DFT results

Si (Fd-3m), Co on Si's site at the 30° Shockley partial, Burgers vector 1/6⟨112⟩, line along ⟨110⟩, glide plane (111), core structure: glide set, with its core atoms paired along the line, one defect per 15.4 Å of line / HSE06 on r2SCAN geometries (remark: not checked against measurements) / ground-state charge of the core-segregated defect with EF at the middle of the band gap -1 e / most stable charge state in the bulk with the Fermi level at mid-gap -1 e / charge transition level ε(0/-1) at the dislocation core, relative to the bulk VBM 0.23 eV / (+1/0) transition level above the bulk valence band maximum for the defect in bulk material 0.16 eV / (0/-1) transition level above the bulk valence band maximum for the defect in bulk material 0.53 eV / (-1/-2) transition level above the bulk valence band maximum for the defect in bulk material 0.93 eV